Simulation summary

GGA-PBE predicts that the (110) surface of Ba2YTaO6 (Fm-3m) (6.0 Å film) has an ionization potential of 4.98 eV.
GGA-PBE gives a (11-20)-oriented Ge2 Pb1 Si1 surface (#160) (4.2 Å slab) an ionization potential of 4.70 eV.
GGA-PBEsol gives a (0001)-oriented corundum-type In2O3 surface (9.7 Å slab) an ionization potential of 6.54 eV. Measurements on In2O3 (Ia-3) find an ionisation energy of 8.15 eV.
LDA gives a (110)-oriented chalcopyrite AgGaSe2 surface (6.3 Å slab) an ionization potential of 5.95 eV.
HSE06@PBE predicts that a (10-11)-oriented surface of rubidium oxide (Rb2O) (#166) (14.6 Å slab) (remark: doubtful: the step to a band edge, which was taken from another method's bands, may not hold here) has an ionization potential of 2.91 eV.
LDA gives the (11-20) surface of HgMg3S2Se2 (P3m1) (8.3 Å film) an ionization potential of 6.11 eV.
GGA-PBEsol gives a (010)-oriented slab of C1 O3 Pb1 (~8 Å thick, outermost O replaced by S) an ionization potential of 5.63 eV.
rSCAN gives the (11-20) surface of CuPt-ordered InGaP2 (R3m) (8.0 Å film) an ionization potential of 5.60 eV.
RPBE gives the (010) surface of Sr2Si (Pnma) (10.2 Å film) an ionization potential of 1.49 eV.
GGA-PBEsol gives a (010)-oriented cotunnite-type CaH2 surface (#62) (5.3 Å slab) an ionization potential of 4.31 eV.
LDA predicts that a (11-20)-oriented Cd3 S2 Se1 surface (#164) (7.7 Å slab) has an ionization potential of 5.30 eV.
GGA-PBEsol predicts that a (010)-oriented surface of gold oxide (Au2O3) (#43) (12.8 Å slab) has an ionization potential of 6.60 eV.
PBE+D3(BJ) gives an isolated sheet of ordered GaSe0.5S0.5 (#156) (2 layers thick) (remark: doubtful) an ionization potential of 5.95 eV.
r²SCAN gives a (001)-oriented surface of lead tungsten sulfide (PbWS4) (#88) (7.8 Å slab) an ionization potential of 6.26 eV.
HSE gives V_{Sn}[0] in a sheet of tin selenide (SnSe2) (with +1.5% equibiaxial in-plane strain applied to a 36-atom cell) an ionization potential of 6.20 eV.
GGA-PBEsol gives a (0001)-oriented corundum-type Ga2O3 surface (13.4 Å slab) an ionization potential of 6.91 eV.
GGA-PBEsol gives a (010)-oriented surface of yttrium hafnium oxide (Y2Hf2O7) (#12) (4.7 Å slab) an ionization potential of 5.09 eV.
GGA-PBE gives a (11-20)-oriented Ge2 Se1 Sn1 Te2 surface (#156) (6.2 Å slab) an ionization potential of 4.49 eV.
r²SCAN gives a sheet of W4SeS7 (R3m) (2 layers) (remark: doubtful) an ionization potential of 5.52 eV.
GGA-PBE gives a (110)-oriented In2 O7 Si2 surface (#12) (5.2 Å slab) an ionization potential of 7.22 eV.
r2SCAN+rVV10 predicts that an isolated sheet of Bi1 Sb1 Te3 (#160) (3 layers thick) (remark: doubtful) has an ionization potential of 4.89 eV.
PBE+D3(BJ) gives an isolated sheet of ordered W0.5Mo0.5S1.5Se0.5 (#8) (1 ML) (remark: doubtful) an ionization potential of 5.83 eV.
LDA gives a (001)-oriented cubic CsO4Cl surface (16.2 Å slab) an ionization potential of 7.30 eV.
GGA-PBE predicts that an isolated sheet of 2H-WTe2 (3 layers thick) has an ionization potential of 4.60 eV.